First-principles data

We ran PBE0 on MgO (Fm-3m) and found that its calculated band gap is 7.0 eV. In the lab, MgO (Fm-3m) shows a band gap of 8.0 eV (probably optical gap).
When CdPbSSe (P-6m2) is calculated with PBE+D3(BJ), the formation energy from the elements is -0.4 eV per atom.
When ordered Ga0.5Al1.5O3 (R32) is calculated with MACE-MPA-0+D3(BJ) (machine-learned potential), the total-energy difference E − E(ordered R3) is 8.308 meV per atom.
We ran WC on ordered HgSe0.5Te0.5 (P-4m2) (+1.8% shear strain between [110] and [001]) and found that its E_strain is 0.521 meV per atom and its shearing stress (τ) is 0.323 GPa.